Computed values

formula & functional & remark & neutral defect formation energy referenced to O$_2$ gas and solid Se [eV] \\
\hline
O on Se's site in free-standing monolayer 2H-WSe2 & rev-vdW-DF2 & not checked against measurements & -1.84 \\